rhombohedral La$_2$N (R$\bar{3}$m, No. 166) by r2SCAN → width of the hyperbolic range of photon energy 0.00 eV, chroma C* 26, lightness L* 76, redness a* 0.00, yellowness b* 26, least plasma energy over polarisations 2.39 eV
orthorhombic bismuth vanadate (Pbcn, No. 60) by HSE06 → calculated band gap 3.66 eV
Y2Hf2O5S2 (I4/mmm), (001) surface by r2SCAN → surface energy 0.51 J/m2
orthorhombic HgZn$_2$Te$_3$ (Imm2, No. 44) by r2SCAN+rVV10 → bulk modulus 49 GPa
hexagonal Cs$_3$VF$_8$ (P6$_3$mc, No. 186) by r2SCAN+U, of the electrons alone, at long wavelengths → birefringence 0.021, refractive index 1.580
cubic LaTa$_4$O$_{12}$ (Im$\bar{3}$m, No. 229) by r2SCAN → density 7.16 g/cm³, energy above competing phases 104 meV/atom, cohesive energy 7.18 eV/atom, states at Fermi level 0.20 per eV per atom
cubic Sc$_4$Te$_3$ (I$\bar{4}$3d, No. 220), (110) face by r2SCAN → work function 2.78 eV
orthorhombic Cs$_2$OsO$_5$ (Fmm2, No. 42) by r2SCAN → density 4.60 g/cm³, energy above competing phases 20 meV/atom, cohesive energy 4.42 eV/atom
CaZr4O9 (C2/m) by r2SCAN → density 5.24 g/cm³, energy above competing phases 102 meV/atom, cohesive energy 7.19 eV/atom
rhombohedral PbLa$_3$O$_6$ (R$\bar{3}$, No. 148) by HSE06 → formation energy -2.86 eV/atom
monoclinic Ba$_2$SiTe$_4$ (P2$_1$/m, No. 11) by phonons at Γ and the response to a field (r2SCAN+rVV10) → polar phonon's effective energy 11 meV
tetragonal CdBe$_4$Te$_5$ (I$\bar{4}$, No. 82), gap: HSE06, wavelength: 589, thickness: 500 by r2SCAN with independent particles and HSE06's gap, where absorption reaches 1 per μm (remark: by direct transitions alone, 0.63 eV above the indirect gap) → photon energy at which absorption reaches 1 per μm 3.43 eV
hexagonal LaCuSi (P6$_3$/mmc, No. 194), (11$\bar{2}$4) face by r2SCAN → surface energy 1.18 J/m2
tetragonal ordered Mg$_{0.2}$Cd$_{0.8}$Se (I$\bar{4}$, No. 82) by Boltzmann equation in r2SCAN+rVV10 → share of the lattice thermal conductivity that is tunnelling between modes at 300 K by the Boltzmann equation in r2SCAN 2.55 %, ratio of the best direction's lattice thermal conductivity to the worst's at 300 K by the Boltzmann equation in r2SCAN 1.19, lattice thermal conductivity in its worst direction at 300 K by the Boltzmann equation in r2SCAN 3.78 W/(m K), mean width of the phonons, as a share of their frequency, at 300 K by the Boltzmann equation in r2SCAN 2.10 %, mean lattice thermal conductivity in r2SCAN with dispersion forces at 300 K 4.3 W/(m K)
monoclinic Ca$_2$BN (P2$_1$/c, No. 14), temperature: 300 by Boltzmann equation in PET-MAD, on a structure that the potential relaxed and DFT didn't → mean width of the phonons, as a share of their frequency, at 300 K by the Boltzmann equation in a learned potential 1.35 %, share of the lattice thermal conductivity that is tunnelling between modes at 300 K by the Boltzmann equation in a learned potential 2.77 %, share of the heat-carrying phonons' scattering that is by four-phonon collisions at 300 K by the Boltzmann equation in a learned potential 6.0 %, free path beyond which half of the heat is carried at 300 K by the Boltzmann equation in a learned potential 25.9 nm
orthorhombic BiSc$_3$Te$_2$ (Immm, No. 71) by r2SCAN+rVV10, harmonic → lowest optical phonon at Γ (negative if imaginary) by r2SCAN 48 cm⁻¹, highest phonon at Γ without the LO shift by r2SCAN 212 cm⁻¹, lowest phonon among the waves that double the cell (negative if imaginary) by r2SCAN 35 cm⁻¹, most imaginary phonon (negative, or 0 if there is none) by r2SCAN 0 cm⁻¹, top of the phonon spectrum by r2SCAN 216 cm⁻¹, mean phonon frequency by r2SCAN 129 cm⁻¹
CeMn2Si2 (I4/mmm) by r2SCAN → formation energy -0.61 eV/atom
rhombohedral AgZn$_3$V$_4$O$_{12}$ (R$\bar{3}$, No. 148) by r2SCAN+U → shear modulus 105 GPa, Young's modulus 270 GPa
monoclinic ordered CuInSe$_{1.5}$S$_{0.5}$ (C2, No. 5) by r2SCAN → bulk modulus 64 GPa
monoclinic Ti$_5$O (C2/m, No. 12) by r2SCAN → shear modulus 73 GPa, Young's modulus 188 GPa
monoclinic Zn$_2$Al$_2$S$_5$ (P2$_1$, No. 4) by a photodiode's simulation (drift-diffusion, with HSE06's gap and AMSET on r2SCAN's bands) → bandwidth-efficiency product 0.00 GHz, quantum efficiency at 355 nm 0.00 %
monoclinic Sr$_7$Bi$_{23}$O$_{40}$ (C2/m, No. 12) by r2SCAN+rVV10 → volume 18.4 Å³/atom
hexagonal Ba$_3$AsP$_2$ (P$\bar{6}$2m, No. 189) by r2SCAN+rVV10 → volume 34.0 Å³/atom
cubic perovskite strontium germanate, bands: hse06, direction: fastest, kelvin: 300, field: 300, length: 50, alpha: 0.26 by ensemble Monte Carlo (on r2SCAN's valleys corrected by HSE06, with an input set by hand) (remark: with an input chosen by hand, with imaginary phonons left out, still rising where the simulation ends) → maximum drift velocity of electrons 3.07 10⁷ cm/s